DFT results

Within HSE06, the (110) surface of GeTe2 (germanium ditelluride) (I-42d) (thickness t = 12.3 Å) (remark: doubtful) is found to have a work function of 5.0 eV.

HfZrTi2Te6 (Pm) was studied in PET-OMat-S (machine-learned potential), where its G_VRH equals 28.57 GPa, its Hill-averaged Young's modulus equals 70.71 GPa, its highest phonon frequency at q = 0 for the cell used in the calculation equals 266.4 cm⁻¹, its excess enthalpy over a mechanical mixture of P21/m ZrTiTe3 and P21/m HfTiTe3 equals -0.340 meV/atom, its polycrystalline Poisson's ratio ν (Hill average) equals 0.238 and its polycrystalline longitudinal sound velocity equals 3.426 km s⁻¹.

Within optB88-vdW, Ag2TeS2Se (Cmc21) is found to have a hole effective mass m_h* harmonically averaged over directions of 1.098 m_e.

Within r²SCAN, SmCo2Ge2 (I4/mmm) is found to have a density of states N(E) averaged over approximately E_F ± 0.2 eV of 1.193 states/eV per atom, a DOS spin polarization near E_F of 64.21 % and a largest atomic spin magnetic moment of 5.287 μB.

Ca2CdPAs (Cmc21) was studied in WC (remark: doubtful: it includes the strain energy of another functional's geometry), where its ΔE_f equals -1.0 eV/atom.

Neutral La_Zn in La5ZnPb3 (P63/mcm) (36-atom cell, chemical potentials of the pure elements) was studied in HSE06 (remark: doubtful: it includes the strain energy of another functional's geometry), where its formation enthalpy equals 1.3 eV.

Sc4Rh2CoZn (R-3m) was studied in r2SCAN+rVV10, where its density of states N(E) averaged over approximately E_F ± 0.4 eV equals 0.501 states/eV per atom.

Sb_Te (site 5 of 6) in MgCd4ZnTe6 (P3m1) (4.17% Sb substitution) was studied in PBEsol+D3 (remark: doubtful: the moment doesn't fit the electron count, so bands are partly filled on this k-mesh), where its total spin moment m_s of the cell equals 0.555 μB and its largest atomic spin magnetic moment equals 0.211 μB.